Computed values

DFT-PBEsol predicts that Al at the Σ11 (113)[1-10] symmetric tilt grain boundary in fcc Rh (one solute atom per 0.84 nm²) (remark: only its sign in r2SCAN was checked against measurements) has a change in ideal work of separation per segregant atom, Rice-Wang thermodynamic model, segregant at its most favourable site on either fracture surface (negative if embrittling) of -0.23 eV.
PBEsol on r²SCAN+rVV10 geometries predicts that a TiO₂/SnO₂ superlattice (rutile phase, (001) stacking) (2 and 1 cation planes in turn, stress-free, space group P21/c, the ideal rutile cell's axes a ≤ b) (remark: this method missed its lab check; the rutile cell can't hold a distortion that may lower it) has an optical dielectric constant ε_opt (E ∥ a) of 6.14, an ε∞ (E ∥ b) of 6.20 and an ε∞ along c of 7.03.
PBE0-D3(BJ) on a saddle from the learned potential OrbMol-v2 gives the gas-phase oxidative addition Cu(hfac) + H2 → CuH2(hfac) (hfac: hexafluoroacetylacetonate) (remark: not checked against measurements; DFT didn't confirm this saddle) a transition-state electronic energy relative to the separated reactants (triplet path, step 2 of 2) of 274.4 kJ/mol.
LAK ΔSCF on r²SCAN geometries predicts that an In atom (neighbours O at 2.00, 2.11, 2.17, 2.24 and 2.25 Å; nearest metal Ga at 3.09 Å; 2.81 Å from the defect) at interstitial H (charge +1; as a hydroxyl; nearest metals Zn at 2.4 Å, Ga at 2.5 Å, In at 2.8 Å, In at 2.9 Å and Zn at 2.9 Å) in amorphous InGaZnO₄ (remark: not checked against measurements; a learned potential made the glass; includes a lasting rearrangement of the glass; without the cell's charged background, about 0.2 eV higher per unit of positive charge) has an In 3d core-level binding energy shift relative to the In average in the defect-free film of 0.22 eV.
RPBE//r²SCAN+rVV10 gives hydroxylated wurtzite ZnO(0001) (5.6 bridging OH/nm²) following adsorption of 1.8 HF/nm² (1.08 nm² cell) (remark: a rebuilt layer, which a real surface needn't reach; the polar slab has an unscreened field) a shift of the vacuum level from the unmodified surface, relative to the potential deep in the slab of 1.14 eV.
r²SCAN with semicore states gives a Ga atom (bonded to 4 O at 1.83 to 1.93 Å) in amorphous indium gallium zinc oxide with an atomic ratio of In:Ga:Zn = 2:3:1 (defect-free, quenched sample 2) (remark: such values missed their lab check; a learned potential made the glass) a ⁷¹Ga quadrupole coupling constant (C_Q) of -26.6 MHz.
ωB97M-V//r²SCAN+rVV10 gives an inhibitor layer of acetic acid (bound by AcOH + OH* → C2H3O2* + H2O) on amorphous WO₃, OH coverage 4.1 nm⁻² (native WOx model) (1.46 nm² cell) (remark: r2SCAN+rVV10 missed its lab check on layers' densities and losses; another form might fill its gaps; one patch of a glass that a learned potential made) a saturation coverage θ_sat (filled until no sites remain or further molecules gain over 0.5 eV less than the first) of 3.4 molecules per nm².
r²SCAN+rVV10 predicts that monoclinic (P21/c) Hf0.5Zr0.5O2 with Sn on 6.25% of the cation sites and uncompensated vacancies on 1.56% of the O sites (stress-free, one quasi-random Hf15Zr15Sn2O63 cell) has a β angle of 98.7 ° and a cell volume per cation of 34.60 Å3.
HSE06-D3(BJ)//r²SCAN+rVV10 gives the ligand transfer F* + TiCl4 → Cl* + TiFCl3, which hands Cl to a top Zr atom (originally bonded to 5 F and 3 O) on fluorinated m-ZrO₂(-111) with 18.0 F/nm² (1.33 nm² cell) (remark: r2SCAN+rVV10 missed its lab check on barriers; a higher saddle may lie on the way; a lower path may exist; the starting site has a lower form; the surface is metastable, as it has a lower form) an Ea from the adsorbed state of 0.86 eV, a transition-state energy vs. reactants at infinite separation of -0.27 eV and an energy barrier of the back reaction from the adsorbed products of 0.38 eV.
detailed balance with unit sticking on r²SCAN+rVV10//rev-vdW-DF2 predicts that adsorbed SiH₃CH₃ on Si-terminated CoSi₂(111) (remark: the same calculation in rev-vdW-DF2 missed its lab check on binding energies) has a log10 of the rate constant for desorption in s⁻¹ at 200 °C of 12.2, a log10 of the rate constant for desorption in s⁻¹ at 300 °C of 12.6 and a log10 of the rate constant for desorption in s⁻¹ at 400 °C of 12.8.
rev-vdW-DF2 predicts that the reaction Co(CH₃C(O)CHC(CH₂)O)* → Co* + CH₃C(O)CHC(CH₂)O* on Al/Co-terminated CoAl(110) (remark: the saddle has no imaginary mode on a rigid slab; the program warned about an electronic state) has a Co-O bond length in the transition state (breaking bond) of 2.30 angstrom, a net Bader charge of the adsorbate at the transition state of -2.12 e and a zero-point energy contribution to the forward activation barrier of -0.04 eV.
DFT-r2SCAN gives a Si-on-N substitution in c-boron nitride (remark: this charge state isn't settled) a QTAIM charge of the Si atom with the defect in the +3 charge state of 2.12 e, a QTAIM charge of the Si atom with the defect in the +2 charge state of 2.23 e and a QTAIM charge of the Si atom with the defect in the +1 charge state of 2.41 e.
r²SCAN + Landauer transport gives the fcc Au(111) / bcc W(110) junction (listed from the bottom up, matched at 14:15 surface cells, strained by up to 1.3%, close-packed rows parallel) (remark: this method missed its lab check; an idealized interface) an ASR (area-specific resistance) of 3.02 fΩ m², a mean electron reflectivity seen from the lower Au of 72.2 %, an average electron reflection coefficient, incident from the top W of 71.0 % and an areal Landauer conductance of 0.2368 ×10¹⁵ S/m².
ωB97M-V//ωB97X-D3(BJ) predicts that the gas-phase dissociative ionization e⁻ + BMeI2 → BMeI⁺ + I + 2 e⁻ (remark: not checked against measurements) has a thermochemical threshold Eth(0 K) of 9.90 eV.
r²SCAN+rVV10 gives TiCp(NMe2)3 adsorbed on bare C54-TiSi2(001) (coverage 0.64 per nm², intact) (remark: the thin slab distorts; the surface is metastable, as it has a lower form) a minimum C-Ti distance between adsorbate C and surface Ti of 2.76 angstrom, a minimum H-Ti distance between adsorbate H and surface Ti of 2.19 angstrom, a largest Ti-C bond length change, adsorbed minus free molecule of 0.026 angstrom, a largest C-H bond length change, adsorbed minus free molecule of 0.021 angstrom and a largest C-N bond length change, adsorbed minus free molecule of -0.014 angstrom.
DFT-r2SCAN gives lanthanum indium silicide (La₂InSi₂) in Pbam (r2SCAN structure, axes c < a < b) a Sharvin conductance per unit area through the (001) plane of 0.340 ×10¹⁵ S/m², a Sharvin conductance per unit area through the (100) plane of 0.148 ×10¹⁵ S/m², a Sharvin conductance per unit area through the (010) plane of 0.182 ×10¹⁵ S/m², a Sharvin conductance per unit area through the (110) plane of 0.156 ×10¹⁵ S/m², a Sharvin conductance per unit area through the (101) plane of 0.300 ×10¹⁵ S/m² and a Sharvin conductance per unit area through the (011) plane of 0.328 ×10¹⁵ S/m².
HSE06 on r²SCAN geometries gives a Zn atom (bonded to 4 O; 2.31 Å from the defect) at an O vacancy holding two H (charge +2; as one H on metal and a hydroxyl; the missing O was bonded to 3 In and 1 Zn; nearest metals Zn at 1.9 Å, In at 2.0 Å, In at 2.3 Å, In at 2.9 Å and Zn at 3.7 Å) in amorphous indium gallium zinc oxide with an atomic ratio of In:Ga:Zn = 1:1:2 (remark: such values missed their lab check; a learned potential made the glass) a ⁶⁷Zn NQCC (C_Q) of -17.0 MHz.
r²SCAN on r²SCAN+rVV10 geometries predicts that a surface F atom (bonded to Al; level with the adsorbate-free surface's top heavy atom; one of 5 alike) beside reacted AlCl3 (split into AlCl2 (on Al and F) and Cl (on Al)) on AlN (0001) face with adsorbed fluorine (F/top-layer Al atomic ratio = 0.75) (coverage 1.00 per nm²) (remark: the slab has an unscreened polarization field; other products may be lower) has a ground-state Bader charge of F of -0.85 e, a final-state Bader charge of F, including the core-hole charge of -0.01 e and an initial-state F 1s CLS range over like atoms (max − min) of 0.42 eV.
DFT-PBEsol gives the Σ29 (423)[11-2] symmetric tilt grain boundary in L12 Al3Sc (remark: not checked against measurements) a W_sep of 2.21 J m-2.
DFT-PBEsol gives ZrO₂:Tm (Pca2₁, 12.5% cation-site substitution, 3.12% of O sites vacant for charge balance) (stress-free, one quasi-random Zr28Tm4O62 cell) (remark: not checked against measurements) a bulk modulus (Voigt–Reuss–Hill average) of 198 GPa and a modulus of rigidity (Hill average) of 78 GPa.
transition-state theory on HSE06-D3(BJ)//r²SCAN+rVV10 (no better than guessing on published processes) gives the initial uptake of bis(acetylacetonato)dioxomolybdenum with no inhibitor on amorphous MoO3 with 4.1 OH per nm² (a model of molybdenum's native oxide) versus amorphous Si3N4 with 4.3 NH2 and 4.3 NH per nm² (precursor at 10 Pa) (remark: r2SCAN+rVV10 missed its lab check on sticking probabilities; first steps on ideal surfaces, not a film's selectivity; one patch of a glass that a learned potential made; the limits are for a further step that takes 1 s or no time; the slab has a lower form; this approach missed its lab check on selectivity; uptake on Si3N4 may be too low; uptake on oxidised Mo is rough) a lower-bound log₁₀ uptake-rate ratio, oxidised Mo/Si₃N₄, at 150 °C of -7.4, a lower-bound log₁₀ uptake-rate ratio, oxidised Mo/Si₃N₄, at 250 °C of -7.2, a lower-bound log₁₀ uptake-rate ratio, oxidised Mo/Si₃N₄, at 350 °C of -6.4, a log10 of the oxidized-Mo/Si₃N₄ uptake rate ratio, upper limit, at 150 °C of 0.0, a log10 of the oxidized-Mo/Si₃N₄ uptake rate ratio, upper limit, at 250 °C of 0.4 and a log10 of the oxidized-Mo/Si₃N₄ uptake rate ratio, upper limit, at 350 °C of -2.3.
HSE06 on r²SCAN geometries predicts that an O atom (bonded to 2 Ga and 1 Zn; 3.87 Å from the defect) at an O vacancy holding one H (charge -1; as H on metal; the missing O was bonded to 3 Ga; nearest metals Ga at 1.4 Å, Ga at 1.6 Å, Ga at 2.2 Å, Ga at 3.4 Å and Zn at 3.4 Å) in amorphous Ga-Zn oxide (Ga:Zn = 2:1) (remark: such values missed their lab check; a learned potential made the glass; metals trap two of the electrons, and in HSE06 such forms are almost never as stable as charge +1) has a C_Q(¹⁷O) of 5.28 MHz.
ωB97M-V/C-PCM//B3LYP-D4 gives Si–N bond cleavage by F⁻ in the silicon nitride cluster model SiF₃-N(SiH₃)₂ in aqueous solution (3 further explicit waters, etchant at 1 mol/L, associative path) (remark: this method missed its lab check) a TS4 Gibbs energy ΔG referenced to the separate reactants at 25 °C (Si–N bond rupture) of -39.3 kJ mol⁻¹ and a Gibbs free energy of the product complex relative to the separated reactants at 25 °C of -63.9 kJ mol⁻¹.
rev-vdW-DF2 gives phosphorus substituting for selenium in a free-standing black-phosphorus-like puckered GeSe monolayer (remark: a carrier spreads over the cell; such values missed their lab check) an E(0/−) - E_VBM of 0.37 eV, an E_CBM - E(0/−) of 0.82 eV and a CTL (0/-1) w.r.t. vacuum of -4.34 eV.
DFT-HSE06 predicts that C on Y's site in YAG (Y3Al5O12) in Ia-3d has a shortest C–O separation, defect charge +1 of 1.28 angstrom, a distance of the C atom from the lattice site, charge +1 of 1.59 angstrom, a shortest C–O separation, defect charge 0 of 1.37 angstrom, a distance of the C atom from the lattice site, charge 0 of 1.32 angstrom, a shortest C–O separation, defect charge -1 of 1.38 angstrom and a distance of the C atom from the lattice site, charge -1 of 0.86 angstrom.
PBE0-D3(BJ)/SMD//B3LYP-D4 gives silicon–chlorine bond hydrolysis in Si(OH)₃-Cl by liquid water (3 further explicit waters, in pure water, associative path) (remark: this method missed its lab check) a ΔG of the reactant complex vs. separated reactants (25 °C) of 1.2 kJ mol⁻¹, a Gibbs free energy of the first transition state (Si-O bond formation) relative to the separated reactants at 25 °C of 43.1 kJ mol⁻¹, a Gibbs free energy of the intermediate (adduct) relative to the separated reactants at 25 °C of 20.1 kJ mol⁻¹, a ΔG‡(TS2) with respect to the separated reactants for Si–Cl bond scission at 25 °C of 21.3 kJ mol⁻¹ and a Gibbs free energy of the product complex relative to the separated reactants at 25 °C of -27.5 kJ mol⁻¹.
DD-r²SCAN predicts that an Ag-on-Ga substitution in gallium mononitride (net spin 2 μB at charge 0 and 1 μB at charge -1) has a mass-weighted atomic displacement between the relaxed 0 and -1 charge states of 1.36 amu^½ Å and a ΔR_max between charge states 0 and -1 of 0.07 angstrom.
rev-vdW-DF2//r²SCAN+rVV10 predicts that SiH2(NEt2)2 adsorbed on β-Si3N4(0001) with 6.0 NH2 and 6.0 NH per nm² (coverage 0.67 per nm², intact) (remark: not checked against measurements) has an adsorption energy E_ads (negative = exothermic) of -0.62 eV.
DFT-PBEsol predicts that a single Ru adatom on Ru(0001) with 25% of the surface-layer atoms replaced by Cr (remark: not checked against measurements; functionals disagree on its spin; the added element's arrangement is assumed) has an Ed (hopping, easiest direction) of 0.938 eV.
r²SCAN+rVV10//rev-vdW-DF2 gives the H-transfer step from adsorbed COOH to the W(110) surface, COOH* → CO₂* + H* (remark: the same calculation in rev-vdW-DF2 missed its lab check) an activation energy from the adsorbed reactant of 0.72 eV.
PBE0-D4//rev-vdW-DF2 gives the formation of gas-phase Mo₄F₂₀ from crystalline Mo₄F₂₀ (molecular crystal, space group C2/m, 1 formula unit per primitive cell) (remark: the same calculation in rev-vdW-DF2 missed its lab check on differences between like compounds) an energy of sublimation in the static-lattice approximation of 102.7 kJ mol⁻¹, a latent heat of sublimation at 298 K of 97.6 kJ mol⁻¹ and a change in D4 dispersion energy on sublimation (static, gas minus crystal) of 118.0 kJ mol⁻¹.
r²SCAN on r²SCAN+rVV10 geometries predicts that the reaction C=C + HF → C(F)-CH of one molecule with one C=C bond in hydrogenated amorphous carbon (a-C:H) with 36% H (modelled as C96H54) (mean over 3 typical bonds) (remark: barely checked against measurements; the glass is a bond-switching model; probably about 0.2 eV too low, to judge by coupled cluster on molecules) has a TS energy (relative to the isolated molecule and bare glass) of 1.93 eV and an energy barrier relative to the most stable pre-reaction complex at the bond of 1.76 eV.